First-principles data

crystal; space group; functional; energy of formation [eV/atom]
CaMnO(AsO₄); C2/c, monoclinic; r²SCAN+U; -2.27